## wurtzite GaN (space group P63mc), Fe on Ga's site next to a vacancy of N, charge +2, spin 2, about Cs symmetry, nucleus: Ga with 4 N at 1.94 to 1.97 Å, 3.03 Å from the atom with the most spin, mean of 2 alike
HSE06 results
CQ(⁶⁹Ga): 6.06 MHz
asymmetry parameter of the electric-field-gradient (EFG) tensor: 0.78
site spin magnetisation (Voronoi-cell integration): 0.006 electrons
integrated s spin density inside the atomic PAW sphere: 0.002 electrons
local p-channel spin population (PAW-sphere projection): 0.004 electrons
atomic d spin population ρd (PAW sphere): 0.003 electrons